compound & symmetry & system & method & result \\
\hline
WTiMo2S8 & Imm2 & +2.4% uniaxial strain along [001] & r2SCAN+D3(BJ) & volume 18.4 Å³/atom \\
Ti4AlPbC2 & P-6m2 & - & PET-OMat-S (machine-learned potential) & elastic constant C44 83.59 GPa; Poisson's ratio (Hill average) 0.210; longitudinal speed of sound in a polycrystal 6.303 km/s; transverse speed of sound in a polycrystal 3.817 km/s; elastic Debye temperature 510.1 K \\
Nb6Ta & I4/mmm, #139 & (001) biaxial strain, ε = +1.6% & GGA-PBEsol & density of states within about 0.2 eV of the Fermi level 1.521 states/eV per atom; mean in-plane stress, positive in tension 3.225 GPa \\
MnWCr10 & P-1 & - & HSE & energy of formation 1.06 eV/atom \\